reaction Al(N(CH3)2)(dmap)* → Al(N(CH3)2)* + dmap* on Al-terminated θ-CuAl2(001), dmap: 1-dimethylamino-2-propoxide | rev-vdW-DF2 (remark: this method puts whole depositions too far uphill) | ΔrE for separately adsorbed species: 0.08 eV
Ta(CH3)3Cl* dissociation to Ta(CH3)3* + Cl* over ε-TaN(10-11) with N termination | r2SCAN+rVV10//rev-vdW-DF2 (remark: this method puts whole depositions too far uphill) | ΔrE for separately adsorbed species: -0.51 eV
SiN* → N* + Si* on Al-terminated Al3Ta(110) | rev-vdW-DF2 (remark: not checked against measurements) | ΔrE for separately adsorbed species: 0.90 eV
β-Si3N4(0001) surface terminated with 6.0 OH nm⁻² and 6.0 NH nm⁻², reaction O-[C3H9Si]* + MoO2Cl2 → O-MoOCl2(O[C3H9Si])* at a full inhibitor layer of (dimethylamino)trimethylsilane (bound by SiMe3(NMe2) + H* → SiC3H9* + C2H7N; 2.0 per nm²), less one molecule per cell,, 1.50 nm² cell | rev-vdW-DF2//r2SCAN+rVV10 (remark: not checked against measurements; the slab has a lower form) | reaction energy from the separated reactants to the adsorbed products: -0.28 eV
surface reaction Al(CH3)BrCl* → Al(CH3)Br* + Cl* on the Al-terminated γ-TiAl(110) surface | rev-vdW-DF2 (remark: this method puts whole depositions too far uphill) | ΔrE for separately adsorbed species: 0.17 eV
the reaction Al(C2H5)F* → AlF* + C2H5* on Al/Rh-terminated RhAl(110) | r2SCAN+rVV10//rev-vdW-DF2 (remark: this method puts whole depositions too far uphill) | ΔrE for separately adsorbed species: 0.21 eV
otherwise clean Si(001)-2×1, reaction Si2H5* → SiH(SiH3)* + H* (decomposition of an adsorbed fragment; the group's H moves to a surface Si atom that is two bonds from its site, and its Si atom bonds to a surface Si atom that is two bonds from its site) at the two atoms of one dimer (Si-Si2H5 and Si-H), 2.36 nm² cell | r2SCAN+rVV10 (remark: not checked against measurements; a bare dimer is flat rather than buckled in some state) | ΔE to the best-site product found: -0.80 eV
the reaction CH3OH* + O* → CH3O* + OH* on Ru(10-15) | optB88-vdW//rev-vdW-DF2 (remark: not checked against measurements) | ΔrE for separately adsorbed species: -0.46 eV
chain-C6(ad) → CCCCC(ad) + C(ad) on molybdenum (110), chain-C6: a chain of bare carbon atoms | rev-vdW-DF2 (remark: not checked against measurements) | ΔrE for separately adsorbed species: -0.04 eV
adsorbate reaction SiF* + H* ⟶ HF* + Si* on the (111) surface of rhodium | rev-vdW-DF2 (remark: not checked against measurements) | ΔrE for separately adsorbed species: 1.98 eV
the reaction SiClF2* → SiF2* + Cl* on Si-terminated tetragonal WSi2(112) | RPBE//rev-vdW-DF2 (remark: not checked against measurements) | ΔrE for separately adsorbed species: -0.06 eV
BPSG with an atomic ratio B:P:Si = 3:2:14 (modeled as Si28B6P4O75), reaction P=O + NH3 → P(NH2)-OH of one molecule with one P=O bond, at one 1.46 Å bond picked for a low product, with the attacked P bonded to 4 O, and the double bond's O to 1 P | PBE0-D3(BJ) on r2SCAN+rVV10 geometries (remark: the same calculation in r2SCAN+rVV10 missed its lab check on reaction energies; the glass is a bond-switching model; other bonds change too) | energy change on reaction, starting from the free gas and the gas-free glass (negative when favoured): -0.24 eV
OH-terminated amorphous SiO2 (4.1 OH nm⁻²), reaction [C2H3O2]* + Hf(MeCp)2Me2 → Me* + [C2H3O2]Hf(MeCp)2Me (Hf(MeCp)2Me2 = dimethylbis(methylcyclopentadienyl)hafnium) at a full inhibitor layer of acetic acid (bound by AcOH + OH* → C2H3O2* + H2O; 3.4 per nm²), less one molecule per cell,, 1.45 nm² cell | HSE06-D3(BJ)//r2SCAN+rVV10 (remark: not checked against measurements; one patch of a glass that a learned potential made; the slab has a lower form) | reaction energy from the separated reactants to the adsorbed products: -1.78 eV | reaction energy from the separated reactants to the separated products: -0.64 eV
organosilicate glass (SiCOH) with two methyl groups to three Si (modelled as Si27C18O45H54), reaction Si-O + HCl → Si-Cl + H-O of one molecule with one Si-O bond, at one 1.64 Å bond picked for a low product, with the attacked Si bonded to 3 O and 1 C, and the leaving O to 2 Si at an angle of 140° to the bond | r2SCAN on r2SCAN+rVV10 geometries (remark: the same calculation in r2SCAN+rVV10 missed its lab check on reaction energies; the glass is a bond-switching model) | energy change on reaction, starting from the free gas and the gas-free glass (negative when favoured): -0.01 eV
the reaction Mo((CH3)3CN)* → Mo* + (CH3)3CN* on Si-terminated Mo3Si(110) | r2SCAN+rVV10//rev-vdW-DF2 (remark: this method puts whole depositions too far uphill) | ΔrE for separately adsorbed species: 0.60 eV
the reaction SiN(CH3)2* → N(CH3)2* + Si* on Si-terminated hexagonal MoSi2(10-11) | optB88-vdW//rev-vdW-DF2 (remark: not checked against measurements) | ΔrE for separately adsorbed species: 0.05 eV
fluorinated silica glass (SiOF) at 7 at.% F (simulated as Si36F8O68), reaction Si-F + H2O → Si-OH + HF of one molecule with one Si-F bond, at one 1.58 Å bond picked for a low transition state, with the attacked Si bonded to 1 F and 3 O, and the leaving F to 1 Si | r2SCAN on r2SCAN+rVV10 geometries (remark: the same calculation in r2SCAN+rVV10 missed its lab check on reaction energies; the glass is a bond-switching model) | ΔE_rxn (vs. free molecule + empty glass, by-product removed to the gas phase, negative = favourable): 0.34 eV
splitting of chemisorbed CH3CH2CHC into adsorbed CH3CHCHC and a hydrogen adatom on Si-terminated CoSi2(111) | rev-vdW-DF2 (remark: not checked against measurements) | ΔrE for separately adsorbed species: 0.05 eV
COH* → OH* + C* on Si-terminated NbSi2(10-12) | optB88-vdW//rev-vdW-DF2 (remark: not checked against measurements) | ΔrE for separately adsorbed species: -1.35 eV
elementary step *BF → *B + *F on Ir(111) | rev-vdW-DF2 (remark: not checked against measurements) | ΔrE for separately adsorbed species: 2.14 eV
hydrogen-free silicon oxycarbide glass with 9 atomic percent carbon (simulated as Si42C10O64), reaction Si-C + H2 → Si-H + H-C of one molecule with one Si-C bond, at one 1.89 Å bond picked as typical, with the attacked Si bonded to 2 O and 2 C, and the leaving C to 4 Si at angles of 84°, 103° and 112° to the bond | r2SCAN+rVV10 (remark: this method missed its lab check on reaction energies; the glass is a bond-switching model) | energy change on reaction, starting from the free gas and the gas-free glass (negative when favoured): 0.66 eV
reaction SiHI2* → SiI2* + H* on Si-terminated ZrSi2(021) (axes c < a < b) | rev-vdW-DF2 (remark: not checked against measurements) | ΔrE for separately adsorbed species: -0.45 eV
C2H5* ⟶ CH3CH* + H* at the Si-terminated (011) facet of PtSi (lattice constants b < a < c) | r2SCAN+rVV10//rev-vdW-DF2 (remark: not checked against measurements) | ΔrE for separately adsorbed species: 0.75 eV
W (110), bare, reaction Ru(EtCp)2 → Ru(EtCp)* + EtCp* (Ru(EtCp)2 = bis(ethylcyclopentadienyl)ruthenium) at a full inhibitor layer of pyridine (bound by pyridine → C5H4N* + ½ H2; 4.7 per nm²), less one molecule per cell,, 1.48 nm² cell | optB88-vdW//r2SCAN+rVV10 (remark: not checked against measurements; a product has no bond to the surface, and might desorb; the inhibitors move aside, over an unknown barrier) | reaction energy from the separated reactants to the adsorbed products: -0.12 eV